crystal  method  shortest adatom–Co bond length at the saddle point of the hop with the lowest activation energy [Å]  adatom z coordinate at the saddle point of the easiest hop, with the clean surface's topmost atom at z = 0 [Å]  Bader partial charge at the lowest-barrier hop's transition state [e]  abs(m_s) of the adatom from Hirshfeld partitioning, saddle point of the lowest-barrier hop [Bohr magnetons]
single F adatom on bare CoSi2(111), ending in a Si-Co-Si trilayer  r2SCAN+rVV10  1.93  1.27  -0.71  0.00